Computed values

clean (0001) surface of cobalt, surface Co atom (bonded to 9 Co, and to Hf of the adsorbate; 0.2 Å below the adsorbate-free surface's top heavy atom) beside intact adsorbed HfI4, areal coverage of 1.19 per square nanometer / r²SCAN on r²SCAN+rVV10 geometries / Bader atomic charge q(Co) in the electronic ground state -0.36 e / final-state Bader charge of Co, including the core-hole charge -0.38 e / m_spin at the Co site (ground state) 1.37 μB / on-site spin magnetic moment μ_s of Co (XPS final state, with core hole) 0.20 μB